{"compound": "SrLaAsSe", "space_group": "P2_1/m", "method": "HSE06", "volume [Å³ per atom]": 30.4}
{"compound": "Sr2TeSe2", "space_group": "I4/mmm", "method": "SG4", "volume [Å³ per atom]": 29.6}
{"compound": "Ga4AlSb5", "space_group": "Cm", "system": "-0.75% [0001] uniaxial strain", "method": "PBEsol", "remark": "doubtful: it relaxed to a cell whose proportions differ from the given one's by over 8%", "volume [Å³ per atom]": 28.6}
{"compound": "Hg3S2Se", "space_group": "P-4m2", "method": "r2SCAN", "volume [Å³ per atom]": 27.3}